First-principles data

- one Zr atom on a free-standing h-BN sheet, one layer thick, with a 21.8° grain boundary built from 5-7 dislocation cores with N-N bonds: r2SCAN+rVV10 (remark: not checked against measurements; a trap on the path costs more to leave; from below, a trap on the path costs more to leave; the highest hop lies on one face, not in the crossing; assumes that the spin changes freely) barrier to pass through the sheet from where it lands (from above) 0.67 eV, barrier to pass through the sheet from where it lands (from below) 0.72 eV
- Mn adatom on freestanding pristine h-BN monolayer, biaxially stretched by 6%: r2SCAN+rVV10 (remark: not checked against measurements; assumes that the spin changes freely) barrier to pass through the sheet from where it lands 2.86 eV
- Ga adatom on free-standing 1T-phase PtSe2 monolayer with a single Pt monovacancy: HSE06+rVV10 on r2SCAN+rVV10 geometries (remark: not checked against measurements; a trap on the path costs more to leave; from below, a trap on the path costs more to leave; leaving the opening costs more) barrier to pass through the sheet from where it lands (from above) 0.10 eV, barrier to pass through the sheet from where it lands (from below) 1.55 eV
- one Br atom on free-standing pristine monolayer 1H-WSe2: rev-vdW-DF2 on r2SCAN+rVV10 geometries (remark: r2SCAN+rVV10 missed the one such barrier measured; bonds of the sheet break open; new bonds form within the sheet; the atom probably desorbs more easily than it passes; partly strain, at r2SCAN+rVV10's lattice constant) barrier to pass through the sheet from where it lands 7.53 eV